Simulation summary

compound	space group	system	functional	calculated band gap [eV]	experiment
CdAs2	I4122	+2% biaxial strain in the (110) plane, other dimensions held	HSE06	0.78	unstrained CdAs2 (I4122): band gap 1.0 eV (approximate value, crystalline)